Q: What does PBEsol on HSE06 geometries give for the complex formed by substitutional Ag and the H interstitial in Si (elemental silicon) (charge +1, spin 1/2, about C1 symmetry, nucleus: Si with 4 Si at 2.33 to 2.36 Å, 6.14 Å from the atom with the most spin) (remark: the isotropic part lacks core polarization)?
A: The isotropic ²⁹Si hyperfine coupling a is -6.89 MHz and the axial ²⁹Si hyperfine coupling b (A∥ = a + 2b) is -3.86 MHz.